Calculated properties

1. SnPb₄Se₂Te₃ [#44]: DFT-LDA theoretical electronic band gap 0.27 eV
2. Pd₃Pt [#187], point defect Cu_Pt, 1 of 9 replaced: SevenNet-l3i5 (machine-learned potential) energy of substitution -0.26 eV